{"compound": "CaZrPd2", "space_group": "P4/mmm", "method": "DFT-PBEsol", "average volume per atom [Å^3/atom]": 20.0}
{"compound": "zirconium trisulfide", "space_group": "P21/m", "system": "-2% uniaxial strain along [100]", "method": "rVV10", "frequency of the lowest Γ-point optical mode (negative values denote imaginary frequencies) [cm^-1]": 76.30}
{"compound": "Pb4CdS5", "space_group": "R-3m", "method": "DFT-HSE06", "calculated E_gap [eV]": 1.04}
{"compound": "Y2AuZnSi2", "space_group": "P-6m2", "method": "DFT-r2SCAN", "frequency of the lowest Γ-point optical mode (negative values denote imaginary frequencies) [cm^-1]": 74.82}